## zincblende SiC, substitutional beryllium impurity at the silicon site, net spin 1 μB at charge -1 and 0 μB at charge -2
DD-r²SCAN results
remark: such values missed their lab check
vertical emission energy if radiative (electron capture at charge -1): 0.40 eV
vertical photoionization energy (electron release from charge -2): 1.78 eV
vertical emission energy if radiative (hole capture at charge -2): 0.82 eV
vertical photoionization energy (hole release from charge -1): 2.20 eV

## monoclinic Ga$_2$O$_3$, oxygen vacancy neighboring a substitutional titanium impurity at the gallium site, on the Ga site with 6 O neighbours at a mean 2.00 Å and the O site with 4 Ga neighbours at a mean 2.01 Å, net spin 0 μB at charge +3 and 1 μB at charge +2
HSE06 results
remark: one charge is never the lowest (negative U); the pair isn't bound at some charges; such energies were too low in their lab check
vertical emission energy if radiative (electron capture at charge +3): 0.24 eV
vertical photoionization energy (electron release from charge +2): 2.41 eV

## GaN, gallium vacancy neighboring a substitutional silicon impurity at the gallium site, net spin 1 μB at charge +1 and 2 μB at charge 0
HSE06 results
remark: the spin is unsure; may be a broken-symmetry spin state; such energies were too low in their lab check
vertical emission energy if radiative (electron capture at charge +1): 1.78 eV
vertical photoionization energy (electron release from charge 0): 2.86 eV
vertical emission energy if radiative (hole capture at charge 0): 0.35 eV
vertical photoionization energy (hole release from charge +1): 1.43 eV

## monoclinic HfO$_2$, oxygen vacancy neighboring a substitutional nitrogen impurity at the oxygen site, on the O site with 3 Hf neighbours at a mean 2.08 Å and the O site with 3 Hf neighbours at a mean 2.08 Å, net spin 0 μB at charge +3 and 1 μB at charge +2, in a metastable form at charge +2
DD-r²SCAN results
remark: one charge is never the lowest (negative U); such values missed their lab check
vertical emission energy if radiative (electron capture at charge +3): 1.18 eV
vertical photoionization energy (electron release from charge +2): 3.71 eV